DFT results

When the reaction O-H* + (O)2Ta(NMe2)3* → (O)3Ta(NMe2)2* + HNMe2 (later ligand exchange; following O-H* + Ta(NMe2)5 → O-Ta(NMe2)4* + HNMe2 and then O-H* + O-Ta(NMe2)4* → (O)2Ta(NMe2)3* + HNMe2; the grafted Ta is bonded to two O of the surface) on amorphous SiO₂ with a surface OH density of 4.1 nm⁻² (1.45 nm² surface cell) is calculated with HSE06-D3(BJ)//r2SCAN+rVV10 (remark: r2SCAN+rVV10 missed its lab check on barriers; a higher saddle may lie on the way; one patch of a glass that a learned potential made), the activation energy is 0.65 eV, the activation barrier for the reverse reaction, starting from the adsorbed products is 0.81 eV and the overall energy barrier including desorption (largest rise from any state to a subsequent one) is 0.69 eV.